Simulation summary

When an O atom (bonded to 2 Ga and 1 Zn; 3.70 Å from the defect) at interstitial H (charge -1; as a hydroxyl; nearest metals Zn at 2.6 Å, In at 2.7 Å, In at 2.7 Å, Ga at 3.0 Å and Ga at 3.3 Å) in amorphous InGaZnO4 of low density (5.24 g/cm³) is calculated with HSE06 on r2SCAN geometries (remark: such values missed their lab check; a learned potential made the glass; metals trap two of the electrons, and in HSE06 such forms are almost never as stable as charge +1; includes a lasting rearrangement of the glass), the ¹⁷O quadrupolar coupling constant C_Q is 5.94 MHz.